Relaxed structures from a DFT study of the reaction N-H* + SnCl4 → N-SnCl3* + HCl (first ligand exchange) on β-Si3N4(0001) with 6.0 NH2 and 6.0 NH per nm²

They can include metastable forms, forms that only their symmetry keeps from distorting, and reference structures, such as a clean host or a free molecule. Many lattices were held, and may come from another functional. Learned potentials proposed many of the starting structures, and made any amorphous part.

A slab (4 Cl, 45 H, 69 N, 45 Si and 1 Sn atoms), relaxed in r2SCAN+rVV10 with the first 60 atoms held:
164
Lattice="13.1581 0 0 -6.5791 11.3953 0 0 0 27.5" pbc="T T F"
H 10.907 0.976 6
H 6.859 1.361 6
H 1.971 1.461 6
H 4.328 4.775 6
H 0.28 5.159 6
H 8.55 5.26 6
H -2.251 8.573 6
H 6.859 8.958 6
H 1.971 9.058 6
H 4.546 1.866 6.36
H -0.657 2.727 6.36
H 9.268 3.005 6.359
H -2.033 5.664 6.36
H 5.922 6.525 6.36
H 2.69 6.803 6.359
H 4.546 9.463 6.36
H -0.657 10.323 6.36
H -3.89 10.602 6.359
N 8.772 0 7.197
Si 10.487 0.212 7.197
Si 7.731 1.378 7.197
Si 1.52 2.207 7.197
N -0.203 2.392 7.197
N 4.609 2.426 7.197
N 8.752 2.779 7.197
N 2.193 3.798 7.197
Si 3.908 4.011 7.197
Si 1.152 5.177 7.197
Si 8.099 6.006 7.197
N -1.97 6.225 7.197
N 6.376 6.19 7.197
N 2.173 6.577 7.197
N -4.386 7.597 7.197
Si -2.672 7.809 7.197
Si 7.731 8.975 7.197
Si 1.52 9.804 7.197
N -0.203 9.989 7.197
N 4.609 10.023 7.197
N -4.406 10.375 7.197
N 4.386 0 8.649
N 10.985 1.02 8.649
N 1.97 1.372 8.649
N 6.782 1.406 8.649
Si 5.059 1.591 8.649
Si -1.152 2.42 8.649
Si 9.251 3.586 8.649
N -2.193 3.798 8.649
N 4.406 4.818 8.649
N 0.203 5.205 8.649
N 8.549 5.171 8.649
Si -1.52 5.39 8.649
Si 5.427 6.218 8.649
Si 2.672 7.384 8.649
N 4.386 7.597 8.649
N -2.173 8.617 8.649
N 1.97 8.969 8.649
N 6.782 9.003 8.649
Si 5.059 9.188 8.649
Si -1.152 10.017 8.649
Si -3.908 11.183 8.649
Si 10.49 0.206 10.101
Si 7.738 1.392 10.102
Si 1.506 2.207 10.102
N -0.219 2.388 10.092
N 4.619 2.41 10.096
N 8.759 2.792 10.091
N 2.192 3.798 10.126
Si 3.913 3.995 10.1
Si 1.157 5.186 10.099
Si 8.087 6.008 10.101
N -1.963 6.214 10.091
N 6.361 6.192 10.093
N 2.178 6.592 10.094
N -4.385 7.598 10.127
Si -2.665 7.799 10.102
Si 7.739 8.987 10.103
Si 1.506 9.805 10.099
N -0.218 9.982 10.102
N 4.61 10.009 10.101
N -4.397 10.389 10.096
N 2.191 11.393 10.131
N 10.969 1.019 11.547
N 4.404 4.803 11.549
N 0.212 5.224 11.548
N 1.961 1.377 11.552
N 6.801 1.415 11.557
Si 5.081 1.586 11.559
Si -1.164 2.411 11.552
Si 9.248 3.603 11.552
N -2.192 3.802 11.64
N 8.528 5.173 11.551
Si -1.508 5.389 11.552
Si 5.416 6.201 11.551
Si 2.671 7.392 11.551
N -2.168 8.597 11.559
N 1.961 8.976 11.565
N 6.796 9.007 11.559
Si 5.077 9.185 11.559
Si -1.16 9.996 11.568
Si -3.906 11.2 11.557
N 4.386 7.594 11.652
N -2.184 11.39 11.657
N -0.15 2.424 12.924
N 4.567 2.458 12.932
N 8.756 2.734 12.932
N 6.421 6.207 12.931
N -2.023 6.252 12.932
N 2.176 6.516 12.944
N 4.573 10.073 12.933
N -4.41 10.329 12.938
Si 10.488 0.253 13.028
Si 7.719 1.384 13.03
Si 1.543 2.209 13.016
Si 3.898 4.024 13.015
Si 1.13 5.148 13.014
Si 8.115 5.998 13.018
Si -2.691 7.821 13.022
Si 7.735 8.96 13.017
Si 1.539 9.847 12.999
N -0.151 9.992 12.967
N 8.778 0.012 13.194
N 2.194 3.802 13.166
N 8.762 7.587 13.163
H 4.167 1.829 13.629
H 9.507 2.693 13.624
H -0.481 3.111 13.606
H -2.437 5.615 13.615
H 2.971 6.379 13.578
H 6.033 6.816 13.647
H -3.653 10.276 13.622
H -0.5 10.665 13.653
H 4.866 9.624 13.794
H 1.735 7.898 14.225
H 3.078 8.776 14.326
N 10.928 1.174 14.405
N 6.72 1.329 14.415
N 2.112 1.392 14.423
N 4.329 4.942 14.409
N 0.109 5.061 14.397
N 8.673 5.179 14.426
N -2.291 8.728 14.423
N 2.061 8.859 14.435
H 11.903 1.421 14.512
H -0.564 5.807 14.517
N 6.76 8.947 14.454
H 1.829 0.435 14.575
H 6.053 2.066 14.582
H 8.374 4.229 14.593
H 5.307 5.092 14.608
H -1.332 8.963 14.631
H 6.463 9.838 14.832
H 7.144 8.395 15.211
H 10.534 0.846 15.277
H 7.104 0.951 15.269
H 2.084 1.931 15.278
H 3.804 4.749 15.252
H 0.609 4.905 15.263
H 8.696 5.721 15.279
H -2.787 8.474 15.267
Cl 4.128 10.002 16.516
Cl -0.094 10.129 16.486
Cl 2.068 6.682 16.724
Sn 1.976 9.035 16.697
Cl 1.959 9.266 19.044

A slab (4 Cl, 45 H, 69 N, 45 Si and 1 Sn atoms), relaxed in r2SCAN+rVV10 with the first 60 atoms held:
164
Lattice="13.1581 0 0 -6.5791 11.3953 0 0 0 27.5" pbc="T T F"
H 10.907 0.976 6
H 6.859 1.361 6
H 1.971 1.461 6
H 4.328 4.775 6
H 0.28 5.159 6
H 8.55 5.26 6
H -2.251 8.573 6
H 6.859 8.958 6
H 1.971 9.058 6
H 4.546 1.866 6.36
H -0.657 2.727 6.36
H 9.269 3.005 6.359
H -2.033 5.664 6.36
H 5.922 6.525 6.36
H 2.689 6.803 6.359
H 4.546 9.463 6.36
H -0.657 10.323 6.36
H -3.89 10.602 6.359
N 8.772 0 7.197
Si 10.487 0.212 7.197
Si 7.731 1.379 7.197
Si 1.52 2.207 7.197
N -0.203 2.392 7.197
N 4.609 2.426 7.197
N 8.752 2.779 7.197
N 2.193 3.798 7.197
Si 3.908 4.011 7.197
Si 1.152 5.177 7.197
Si 8.099 6.006 7.197
N -1.97 6.225 7.197
N 6.376 6.191 7.197
N 2.173 6.577 7.197
N -4.386 7.597 7.197
Si -2.672 7.809 7.197
Si 7.731 8.975 7.197
Si 1.52 9.804 7.197
N -0.203 9.989 7.197
N 4.609 10.023 7.197
N -4.406 10.375 7.197
N 4.386 0 8.649
N 10.985 1.02 8.649
N 1.97 1.372 8.649
N 6.783 1.406 8.649
Si 5.059 1.591 8.649
Si -1.152 2.42 8.649
Si 9.251 3.586 8.649
N -2.193 3.799 8.649
N 4.406 4.818 8.649
N 0.203 5.205 8.649
N 8.549 5.171 8.649
Si -1.52 5.389 8.649
Si 5.427 6.218 8.649
Si 2.672 7.384 8.649
N 4.386 7.597 8.649
N -2.173 8.617 8.649
N 1.97 8.969 8.649
N 6.782 9.003 8.649
Si 5.059 9.188 8.649
Si -1.152 10.017 8.649
Si -3.908 11.183 8.649
N 8.771 -0.001 10.125
Si 10.492 0.196 10.1
Si 7.736 1.385 10.1
Si 1.509 2.209 10.101
N -0.217 2.39 10.093
N 4.617 2.415 10.093
N 8.757 2.79 10.09
N 2.193 3.8 10.123
Si 3.913 3.999 10.102
Si 1.159 5.189 10.105
Si 8.085 6.011 10.089
N -1.97 6.211 10.101
N 6.361 6.185 10.1
N 2.182 6.592 10.096
N -4.387 7.597 10.127
Si -2.666 7.804 10.103
Si 7.739 8.992 10.103
Si 1.505 9.804 10.102
N -0.219 9.988 10.094
N 4.621 10.008 10.096
N -4.397 10.391 10.094
Si -1.162 2.399 11.548
Si 9.257 3.594 11.538
N 8.543 5.176 11.546
N 4.389 0.007 11.644
N 10.983 1.002 11.551
N 1.949 1.378 11.554
N 6.795 1.431 11.555
Si 5.074 1.594 11.557
N -2.189 3.791 11.635
N 4.409 4.798 11.558
N 0.219 5.212 11.564
Si -1.501 5.384 11.557
Si 5.415 6.197 11.565
Si 2.674 7.406 11.555
N -2.187 8.615 11.553
N 1.958 8.977 11.554
N 6.805 9.016 11.558
Si 5.086 9.182 11.559
Si -1.165 10.009 11.556
Si -3.909 11.203 11.556
N 4.397 7.593 11.653
N -0.161 2.411 12.932
N 4.567 2.458 12.938
N 8.774 2.725 12.944
N -2.019 6.248 12.942
N 2.175 6.54 12.939
N -0.154 10.018 12.932
N 4.573 10.052 12.933
N -4.401 10.335 12.938
Si 10.48 0.217 13.017
Si 7.716 1.358 13.02
Si 1.536 2.204 13.022
Si 3.892 4.025 13.026
Si 1.167 5.17 13.023
Si 8.114 6.06 12.963
N 6.427 6.185 12.959
Si -2.662 7.833 13.031
Si 7.723 8.984 13.035
Si 1.542 9.809 13.02
N 8.773 0.007 13.164
N 2.185 3.791 13.152
N -4.377 7.609 13.174
H 9.591 2.56 13.546
H 4.169 1.823 13.632
H 2.938 6.48 13.617
H 4.186 9.422 13.636
H -3.662 10.313 13.64
H -0.497 10.682 13.628
H -0.595 2.946 13.678
H 6.077 6.841 13.661
H -1.509 5.897 13.757
H 8.453 4.074 14.095
H 9.734 5.06 14.196
N 8.713 5.06 14.348
N 10.898 1.129 14.415
N 6.729 1.31 14.427
N 2.085 1.392 14.434
N 4.274 4.935 14.428
N -2.216 8.695 14.44
N 6.738 8.913 14.425
N 2.116 8.998 14.425
N 0.213 5.252 14.461
H 1.776 0.449 14.619
H 11.868 1.282 14.647
H 6.064 2.06 14.562
H 1.862 8.034 14.579
H -1.246 8.943 14.576
H 6.071 9.643 14.618
H 5.225 5.155 14.684
H 0.108 6.144 14.926
H 10.344 0.977 15.247
H 0.272 4.522 15.155
H 7.231 1.132 15.289
H 2.139 1.945 15.279
H 3.734 4.711 15.253
H -2.659 8.4 15.302
H 7.098 8.479 15.263
H 2.105 9.534 15.282
Cl -2.348 4.146 16.42
Sn 8.634 5.216 16.49
Cl 6.489 6.285 16.5
Cl -3.552 7.157 17.405
Cl 7.711 3.291 17.474

A slab (3 Cl, 44 H, 69 N, 45 Si and 1 Sn atoms), relaxed in r2SCAN+rVV10 with the first 60 atoms held:
162
Lattice="13.1581 0 0 -6.5791 11.3953 0 0 0 27.5" pbc="T T F"
H 10.907 0.976 6
H 6.859 1.361 6
H 1.971 1.461 6
H 4.328 4.775 6
H 0.28 5.159 6
H 8.55 5.26 6
H -2.251 8.573 6
H 6.859 8.958 6
H 1.971 9.058 6
H 4.546 1.866 6.36
H -0.657 2.727 6.36
H 9.269 3.005 6.359
H -2.033 5.664 6.36
H 5.922 6.525 6.36
H 2.689 6.803 6.359
H 4.546 9.463 6.36
H -0.657 10.323 6.36
H -3.89 10.602 6.359
N 8.772 0 7.197
Si 10.487 0.212 7.197
Si 7.731 1.379 7.197
Si 1.52 2.207 7.197
N -0.203 2.392 7.197
N 4.609 2.426 7.197
N 8.752 2.779 7.197
N 2.193 3.798 7.197
Si 3.908 4.011 7.197
Si 1.152 5.177 7.197
Si 8.099 6.006 7.197
N -1.97 6.225 7.197
N 6.376 6.191 7.197
N 2.173 6.577 7.197
N -4.386 7.597 7.197
Si -2.672 7.809 7.197
Si 7.731 8.975 7.197
Si 1.52 9.804 7.197
N -0.203 9.989 7.197
N 4.609 10.023 7.197
N -4.406 10.375 7.197
N 4.386 0 8.649
N 10.985 1.02 8.649
N 1.97 1.372 8.649
N 6.783 1.406 8.649
Si 5.059 1.591 8.649
Si -1.152 2.42 8.649
Si 9.251 3.586 8.649
N -2.193 3.799 8.649
N 4.406 4.818 8.649
N 0.203 5.205 8.649
N 8.549 5.171 8.649
Si -1.52 5.389 8.649
Si 5.427 6.218 8.649
Si 2.672 7.384 8.649
N 4.386 7.597 8.649
N -2.173 8.617 8.649
N 1.97 8.969 8.649
N 6.782 9.003 8.649
Si 5.059 9.188 8.649
Si -1.152 10.017 8.649
Si -3.908 11.183 8.649
Si 10.493 0.201 10.103
Si 7.738 1.391 10.103
Si 1.505 2.207 10.102
N -0.22 2.391 10.094
N 4.619 2.413 10.095
N 8.761 2.791 10.093
N 2.192 3.798 10.131
Si 3.914 3.997 10.1
Si 1.158 5.187 10.101
Si 8.087 6.007 10.102
N -1.962 6.213 10.093
N 6.362 6.19 10.093
N 2.182 6.589 10.091
N -4.385 7.597 10.131
Si -2.664 7.798 10.103
Si 7.739 8.987 10.102
Si 1.503 9.804 10.099
N -0.22 9.989 10.095
N 4.616 10.01 10.094
N -4.399 10.39 10.094
N 2.192 11.393 10.138
Si 2.677 7.396 11.546
N 4.384 0.001 11.646
N 10.988 1.002 11.557
N 1.951 1.377 11.555
N 6.798 1.419 11.559
Si 5.078 1.587 11.557
Si -1.164 2.409 11.556
Si 9.247 3.602 11.555
N -2.193 3.8 11.645
N 4.412 4.802 11.553
N 0.215 5.226 11.556
N 8.53 5.174 11.554
Si -1.507 5.388 11.556
Si 5.421 6.204 11.554
N 4.391 7.598 11.645
N -2.165 8.599 11.558
N 1.945 8.966 11.555
N 6.796 9.018 11.555
Si 5.078 9.186 11.554
Si -1.167 10.007 11.556
Si -3.914 11.199 11.557
N -0.154 2.429 12.933
N 4.562 2.451 12.936
N 8.76 2.722 12.935
N 6.423 6.218 12.936
N -2.022 6.252 12.937
N 2.205 6.504 12.935
N -0.16 10.034 12.941
N 4.557 10.054 12.932
N -4.408 10.324 12.938
Si 10.48 0.235 13.029
Si 7.721 1.372 13.03
Si 1.538 2.208 13.019
Si 3.9 4.021 13.015
Si 1.142 5.153 13.017
Si 8.118 6.006 13.02
Si -2.685 7.827 13.023
Si 7.721 8.962 13.021
Si 1.53 9.822 13.002
N 8.77 -0.001 13.213
N 2.196 3.798 13.175
N 8.768 7.597 13.179
H 4.142 1.818 13.619
H 9.516 2.679 13.621
H -0.494 3.103 13.621
H -2.444 5.618 13.618
H 3.014 6.36 13.551
H 6.085 6.9 13.616
H 4.208 9.417 13.644
H -3.65 10.276 13.621
H -0.493 10.735 13.607
H 1.9 7.848 14.133
N 2.047 8.851 14.35
N 10.925 1.148 14.417
N 6.711 1.311 14.419
N 2.103 1.381 14.424
N 4.328 4.943 14.411
N 0.145 5.108 14.421
N 8.682 5.174 14.422
N -2.255 8.736 14.421
N 6.718 8.888 14.428
H 11.906 1.366 14.53
H -0.541 5.844 14.526
H 1.796 0.428 14.564
H 6.031 2.046 14.553
H 8.377 4.221 14.565
H 5.305 5.158 14.559
H -1.29 8.999 14.561
H 6.087 9.659 14.604
H 10.519 0.823 15.285
H 7.143 1.032 15.289
H 2.051 1.917 15.28
H 3.868 4.673 15.27
H 0.646 4.953 15.287
H 8.647 5.709 15.28
H -2.693 8.453 15.287
H 7.208 8.624 15.273
Sn 1.882 9.164 16.284
Cl -0.026 10.269 17.031
Cl 3.647 10.393 17.165
Cl 1.932 7.1 17.343

A slab (3 Cl, 44 H, 69 N, 45 Si and 1 Sn atoms), relaxed in r2SCAN+rVV10 with the first 60 atoms held:
162
Lattice="13.1581 0 0 -6.5791 11.3953 0 0 0 27.5" pbc="T T F"
H 10.907 0.976 6
H 6.859 1.361 6
H 1.971 1.461 6
H 4.328 4.775 6
H 0.28 5.159 6
H 8.55 5.26 6
H -2.251 8.573 6
H 6.859 8.958 6
H 1.971 9.058 6
H 4.546 1.866 6.36
H -0.657 2.727 6.36
H 9.269 3.005 6.359
H -2.033 5.664 6.36
H 5.922 6.525 6.36
H 2.689 6.803 6.359
H 4.546 9.463 6.36
H -0.657 10.323 6.36
H -3.89 10.602 6.359
N 8.772 0 7.197
Si 10.487 0.212 7.197
Si 7.731 1.379 7.197
Si 1.52 2.207 7.197
N -0.203 2.392 7.197
N 4.609 2.426 7.197
N 8.752 2.779 7.197
N 2.193 3.798 7.197
Si 3.908 4.011 7.197
Si 1.152 5.177 7.197
Si 8.099 6.006 7.197
N -1.97 6.225 7.197
N 6.376 6.191 7.197
N 2.173 6.577 7.197
N -4.386 7.597 7.197
Si -2.672 7.809 7.197
Si 7.731 8.975 7.197
Si 1.52 9.804 7.197
N -0.203 9.989 7.197
N 4.609 10.023 7.197
N -4.406 10.375 7.197
N 4.386 0 8.649
N 10.985 1.02 8.649
N 1.97 1.372 8.649
N 6.783 1.406 8.649
Si 5.059 1.591 8.649
Si -1.152 2.42 8.649
Si 9.251 3.586 8.649
N -2.193 3.799 8.649
N 4.406 4.818 8.649
N 0.203 5.205 8.649
N 8.549 5.171 8.649
Si -1.52 5.389 8.649
Si 5.427 6.218 8.649
Si 2.672 7.384 8.649
N 4.386 7.597 8.649
N -2.173 8.617 8.649
N 1.97 8.969 8.649
N 6.782 9.003 8.649
Si 5.059 9.188 8.649
Si -1.152 10.017 8.649
Si -3.908 11.183 8.649
Si 10.493 0.201 10.102
Si 7.738 1.391 10.103
Si 1.505 2.207 10.102
N -0.22 2.392 10.094
N 4.618 2.413 10.094
N 8.761 2.791 10.094
N 2.192 3.799 10.131
Si 3.914 3.998 10.101
Si 1.158 5.188 10.102
Si 8.087 6.007 10.102
N -1.961 6.212 10.094
N 6.361 6.19 10.093
N 2.182 6.59 10.093
N -4.385 7.597 10.13
Si -2.664 7.797 10.102
Si 7.74 8.987 10.101
Si 1.504 9.805 10.099
N -0.22 9.989 10.095
N 4.616 10.01 10.093
N -4.399 10.39 10.094
N 2.192 11.393 10.137
Si 2.675 7.398 11.548
N 4.384 0.001 11.645
N 10.989 1.002 11.556
N 1.951 1.377 11.555
N 6.796 1.421 11.558
Si 5.075 1.586 11.556
Si -1.164 2.409 11.557
Si 9.247 3.603 11.556
N -2.192 3.8 11.646
N 4.411 4.801 11.554
N 0.216 5.227 11.558
N 8.531 5.174 11.555
Si -1.506 5.388 11.558
Si 5.42 6.204 11.555
N 4.39 7.597 11.645
N -2.166 8.599 11.556
N 1.945 8.967 11.557
N 6.796 9.017 11.553
Si 5.079 9.185 11.552
Si -1.168 10.007 11.555
Si -3.915 11.199 11.556
N -0.156 2.425 12.935
N 4.561 2.448 12.938
N 8.756 2.726 12.937
N 6.423 6.218 12.937
N -2.018 6.254 12.938
N 2.203 6.511 12.942
N -0.162 10.033 12.939
N 4.559 10.052 12.929
N -4.407 10.323 12.937
Si 10.48 0.233 13.025
Si 7.719 1.372 13.026
Si 1.537 2.209 13.019
Si 3.9 4.019 13.017
Si 1.143 5.157 13.02
Si 8.118 6.006 13.02
Si -2.685 7.826 13.021
Si 7.723 8.961 13.02
Si 1.529 9.829 13.002
N 8.772 0.005 13.193
N 2.195 3.799 13.177
N 8.769 7.597 13.176
H 4.133 1.816 13.616
H 9.513 2.683 13.622
H -0.502 3.093 13.625
H -2.434 5.621 13.623
H 3.014 6.364 13.554
H 6.085 6.902 13.616
H 4.202 9.413 13.635
H -3.648 10.272 13.619
H -0.498 10.725 13.611
H 1.916 7.875 14.153
N 10.924 1.128 14.424
N 6.716 1.294 14.425
N 2.104 1.38 14.422
N 4.328 4.943 14.411
N 0.151 5.111 14.428
N 8.682 5.177 14.424
N -2.255 8.737 14.42
N 2.052 8.88 14.364
N 6.717 8.888 14.422
H 6.029 2.026 14.545
H 1.805 0.424 14.556
H 11.9 1.339 14.571
H 8.371 4.226 14.569
H 5.303 5.169 14.553
H -0.523 5.853 14.563
H -1.277 8.944 14.564
H 6.081 9.656 14.587
H 10.453 0.869 15.282
H 7.21 1.102 15.289
H 2.056 1.91 15.282
H 3.879 4.666 15.273
H 0.635 4.889 15.288
H 8.642 5.714 15.28
H -2.681 8.42 15.281
H 7.197 8.625 15.274
Sn 1.938 9.18 16.307
Cl 2.205 11.366 17.053
Cl 3.628 7.952 17.314
Cl -0.039 8.437 17.285

A slab (3 Cl, 44 H, 69 N, 45 Si and 1 Sn atoms), relaxed in r2SCAN+rVV10 with the first 60 atoms held:
162
Lattice="13.1581 0 0 -6.5791 11.3953 0 0 0 27.5" pbc="T T F"
H 10.907 0.976 6
H 6.859 1.361 6
H 1.971 1.461 6
H 4.328 4.775 6
H 0.28 5.159 6
H 8.55 5.26 6
H -2.251 8.573 6
H 6.859 8.958 6
H 1.971 9.058 6
H 4.546 1.866 6.36
H -0.657 2.727 6.36
H 9.269 3.005 6.359
H -2.033 5.664 6.36
H 5.922 6.525 6.36
H 2.689 6.803 6.359
H 4.546 9.463 6.36
H -0.657 10.323 6.36
H -3.89 10.602 6.359
N 8.772 0 7.197
Si 10.487 0.212 7.197
Si 7.731 1.379 7.197
Si 1.52 2.207 7.197
N -0.203 2.392 7.197
N 4.609 2.426 7.197
N 8.752 2.779 7.197
N 2.193 3.798 7.197
Si 3.908 4.011 7.197
Si 1.152 5.177 7.197
Si 8.099 6.006 7.197
N -1.97 6.225 7.197
N 6.376 6.191 7.197
N 2.173 6.577 7.197
N -4.386 7.597 7.197
Si -2.672 7.809 7.197
Si 7.731 8.975 7.197
Si 1.52 9.804 7.197
N -0.203 9.989 7.197
N 4.609 10.023 7.197
N -4.406 10.375 7.197
N 4.386 0 8.649
N 10.985 1.02 8.649
N 1.97 1.372 8.649
N 6.783 1.406 8.649
Si 5.059 1.591 8.649
Si -1.152 2.42 8.649
Si 9.251 3.586 8.649
N -2.193 3.799 8.649
N 4.406 4.818 8.649
N 0.203 5.205 8.649
N 8.549 5.171 8.649
Si -1.52 5.389 8.649
Si 5.427 6.218 8.649
Si 2.672 7.384 8.649
N 4.386 7.597 8.649
N -2.173 8.617 8.649
N 1.97 8.969 8.649
N 6.782 9.003 8.649
Si 5.059 9.188 8.649
Si -1.152 10.017 8.649
Si -3.908 11.183 8.649
N 8.772 0.003 10.113
Si 10.493 0.202 10.098
Si 7.739 1.388 10.091
Si 1.503 2.208 10.101
N -0.222 2.401 10.094
N 4.609 2.407 10.093
N 8.754 2.794 10.099
N 2.189 3.796 10.125
Si 3.908 3.998 10.099
Si 1.154 5.184 10.103
Si 8.085 6.003 10.103
N -1.96 6.218 10.1
N 6.361 6.186 10.094
N 2.184 6.579 10.086
N -4.382 7.593 10.125
Si -2.664 7.804 10.097
Si 7.739 8.98 10.098
Si 1.51 9.808 10.088
N -0.219 9.987 10.122
N 4.622 10.015 10.09
N -4.393 10.384 10.098
N 10.984 1.019 11.542
N 6.781 1.393 11.536
Si 5.062 1.579 11.55
Si -1.177 2.425 11.55
Si 2.679 7.385 11.541
N 2.008 8.971 11.504
N 6.792 8.995 11.542
Si 5.077 9.182 11.547
N 1.956 1.379 11.554
Si 9.228 3.597 11.571
N 4.412 4.793 11.552
N 0.206 5.214 11.554
N 8.519 5.17 11.56
Si -1.51 5.402 11.572
Si 5.416 6.199 11.557
N 4.394 7.592 11.645
N -2.186 8.623 11.552
Si -1.13 9.996 11.623
Si -3.911 11.196 11.557
N 10.946 3.815 11.667
N -2.184 11.382 11.69
N -0.183 2.414 12.932
N 4.532 2.438 12.936
N 6.405 6.19 12.948
N 2.163 6.52 12.917
N 4.613 10.07 12.929
N -4.446 10.327 12.927
Si 10.501 0.235 13.009
Si 7.725 1.31 12.975
Si 1.506 2.218 13.01
N 8.709 2.712 12.954
Si 3.883 4.028 13.016
Si 1.135 5.162 13.021
Si 8.098 5.995 13.023
N -2 6.301 12.958
Si -2.737 7.837 12.973
Si 7.691 8.962 13.018
Si 1.621 9.768 12.975
N -0.093 9.898 13.015
N 8.733 7.593 13.138
N 2.217 11.378 13.113
N 2.184 3.794 13.154
H 4.046 1.8 13.57
H 9.478 2.644 13.627
H -0.523 3.079 13.628
H 2.897 6.51 13.626
H 6.05 6.849 13.64
H 4.193 9.438 13.617
H -2.384 5.665 13.66
H -4.008 10.685 13.768
H 5.858 1.842 14.265
N 10.861 1.133 14.433
N 6.64 1.192 14.358
N 2.007 1.401 14.438
N 4.316 4.914 14.426
N 0.153 5.072 14.434
N 8.693 5.195 14.427
N 6.742 8.9 14.449
N 2.267 8.969 14.35
N -2.323 8.735 14.456
H 11.82 1.36 14.65
H 8.406 4.242 14.595
H 5.295 5.096 14.596
H 1.908 8.058 14.596
H 6.064 9.625 14.634
H -0.383 5.894 14.682
H 1.503 0.591 14.767
H -3.161 9.14 14.864
Sn -0.553 10.231 15.013
H -1.991 8.056 15.148
H 7.123 1.371 15.237
H 2.289 1.976 15.22
H 0.661 4.752 15.249
H 2.367 9.539 15.183
H 10.343 0.843 15.256
H 3.84 4.637 15.275
H 8.691 5.739 15.279
H 7.2 8.578 15.291
Cl -2.316 11.284 16.215
Cl -0.154 8.144 16.32
Cl 1.197 11.044 16.604

A slab (3 Cl, 44 H, 69 N, 45 Si and 1 Sn atoms), relaxed in r2SCAN+rVV10 with the first 60 atoms held:
162
Lattice="13.1581 0 0 -6.5791 11.3953 0 0 0 27.5" pbc="T T F"
H 10.907 0.976 6
H 6.859 1.361 6
H 1.971 1.461 6
H 4.328 4.775 6
H 0.28 5.159 6
H 8.55 5.26 6
H -2.251 8.573 6
H 6.859 8.958 6
H 1.971 9.058 6
H 4.546 1.866 6.36
H -0.657 2.727 6.36
H 9.268 3.005 6.359
H -2.033 5.664 6.36
H 5.922 6.525 6.36
H 2.69 6.803 6.359
H 4.546 9.463 6.36
H -0.657 10.323 6.36
H -3.89 10.602 6.359
N 8.772 0 7.197
Si 10.487 0.212 7.197
Si 7.731 1.378 7.197
Si 1.52 2.207 7.197
N -0.203 2.392 7.197
N 4.609 2.426 7.197
N 8.752 2.779 7.197
N 2.193 3.798 7.197
Si 3.908 4.011 7.197
Si 1.152 5.177 7.197
Si 8.099 6.006 7.197
N -1.97 6.225 7.197
N 6.376 6.19 7.197
N 2.173 6.577 7.197
N -4.386 7.597 7.197
Si -2.672 7.809 7.197
Si 7.731 8.975 7.197
Si 1.52 9.804 7.197
N -0.203 9.989 7.197
N 4.609 10.023 7.197
N -4.406 10.375 7.197
N 4.386 0 8.649
N 10.985 1.02 8.649
N 1.97 1.372 8.649
N 6.782 1.406 8.649
Si 5.059 1.591 8.649
Si -1.152 2.42 8.649
Si 9.251 3.586 8.649
N -2.193 3.798 8.649
N 4.406 4.818 8.649
N 0.203 5.205 8.649
N 8.549 5.171 8.649
Si -1.52 5.39 8.649
Si 5.427 6.218 8.649
Si 2.672 7.384 8.649
N 4.386 7.597 8.649
N -2.173 8.617 8.649
N 1.97 8.969 8.649
N 6.782 9.003 8.649
Si 5.059 9.188 8.649
Si -1.152 10.017 8.649
Si -3.908 11.183 8.649
N 8.772 -0.001 10.132
Si 10.493 0.2 10.102
Si 7.737 1.389 10.102
Si 1.506 2.207 10.104
N -0.218 2.393 10.095
N 4.616 2.412 10.094
N 8.76 2.791 10.093
N 2.192 3.8 10.138
Si 3.915 3.998 10.104
Si 1.16 5.191 10.099
Si 8.084 6.007 10.101
N -1.964 6.212 10.092
N 6.359 6.188 10.095
N 2.181 6.591 10.095
N -4.386 7.598 10.131
Si -2.665 7.8 10.102
Si 7.738 8.988 10.102
Si 1.506 9.804 10.103
N -0.218 9.988 10.093
N 4.618 10.01 10.094
N -4.399 10.39 10.095
Si -1.513 5.379 11.546
N 10.991 1.001 11.556
N 1.953 1.379 11.558
N 6.795 1.421 11.555
Si 5.075 1.586 11.556
Si -1.163 2.404 11.555
Si 9.242 3.599 11.554
N 10.964 3.794 11.645
N 4.41 4.798 11.559
N 0.212 5.227 11.555
N 8.531 5.174 11.554
Si 5.414 6.205 11.557
Si 2.671 7.403 11.556
N 4.388 7.598 11.646
N -2.16 8.596 11.557
N 1.951 8.972 11.557
N 6.796 9.017 11.555
Si 5.077 9.186 11.557
Si -1.159 10.006 11.557
Si -3.911 11.199 11.557
N -2.192 11.394 11.645
N -0.151 2.423 12.933
N 4.556 2.447 12.935
N 8.753 2.725 12.936
N -2.048 6.233 12.936
N 6.421 6.219 12.936
N 2.191 6.517 12.94
N -0.153 10.02 12.937
N 4.566 10.051 12.937
N -4.398 10.314 12.934
Si 10.479 0.228 13.021
Si 7.722 1.363 13.02
Si 1.542 2.203 13.029
Si 3.907 4.023 13.03
Si 1.162 5.16 13.002
Si 8.111 6.007 13.016
Si -2.687 7.83 13.018
Si 7.723 8.959 13.02
Si 1.541 9.808 13.022
N 8.774 0.004 13.179
N 2.194 3.801 13.212
N 8.771 7.595 13.176
H 4.14 1.814 13.621
H 9.512 2.677 13.617
H -0.525 3.05 13.642
H -2.576 5.605 13.552
H 2.963 6.456 13.609
H 6.083 6.9 13.619
H 4.145 9.419 13.621
H -3.645 10.273 13.623
H -0.491 10.702 13.619
H -0.73 5.823 14.137
N 10.92 1.132 14.427
N 6.72 1.291 14.422
N 2.109 1.361 14.418
N 4.359 4.927 14.42
N 0.065 5.195 14.353
N 8.694 5.176 14.412
N -2.225 8.713 14.423
N 6.723 8.883 14.424
N 2.115 8.981 14.42
H 1.805 0.403 14.532
H -1.244 8.935 14.528
H 11.904 1.294 14.595
H 6.048 2.033 14.564
H 8.39 4.224 14.564
H 5.336 5.148 14.552
H 1.861 8.014 14.56
H 6.052 9.625 14.566
H 10.454 0.837 15.275
H 7.2 1.055 15.281
H 2.028 1.876 15.286
H 3.907 4.682 15.29
H 8.695 5.711 15.271
H -2.608 8.354 15.289
H 7.213 8.657 15.281
H 2.09 9.5 15.287
Sn 0.438 5.204 16.284
Cl 2.336 6.345 17
Cl 0.661 3.075 17.188
Cl -1.379 6.184 17.345
